DFT results

Compound & Space group & Case & Method & Remark & Result \\
\hline
Pt2B & P4/mmm & - & HSE12s & - & volume 12.7 Å³ per atom \\
tetragonal PrFeGe3 & I4mm & - & PBEsol & - & lattice constant a 4.237 Å; lattice constant c 9.805 Å; density 7.825 g/cm³; mean distance to the nearest neighbour 2.425 Å; mean distance from Pr to its 17 nearest neighbours 3.239 Å \\
tetragonal Ba4PbP & P4/mmm & - & HSE06 & - & elastic Debye temperature 144.3 K \\
Sr2Al2Sn3 & C2/m & - & PBEsol & - & density of states within about 0.4 eV of the Fermi level 0.422 states/eV per atom \\
NaTiS2 & P-3m1 & - & PBEsol+DMFT & - & largest lasting moment of a d shell in the paramagnet 0.375 μB; largest instantaneous moment of a d shell 1.539 μB; mass enhancement of the quasiparticles 1.417 \\
orthorhombic Ta3Ru & Cmcm & - & OFR2 & doubtful: it includes the strain energy of another functional's geometry & formation energy -0.24 eV per atom \\
monoclinic TaSeS & Cm & - & HSE06+D3(BJ) & - & density of states within about 0.4 eV of the Fermi level 0.363 states/eV per atom \\
BSe & - & sheet & r2SCAN+rVV10 & - & ionization energy 5.88 eV \\
tetragonal SrSnN2 & I-42d & - & r2SCAN & - & hole mass (harmonic mean over directions) 0.739 m_e \\
TaMoC2 & P-6m2 & 1 + 1 superlattice & r2SCAN & - & formation energy -0.25 eV per atom \\
Ba2PtCuBiSb & P3m1 & 2 + 2 superlattice & PBEsol & doubtful: the k-mesh, or the interpolation on it, may be too coarse & density of states within about 0.4 eV of the Fermi level 0.500 states/eV per atom \\
tetragonal LaNiSiN & P4/nmm & - & PBEsol & - & formation energy -1.17 eV per atom \\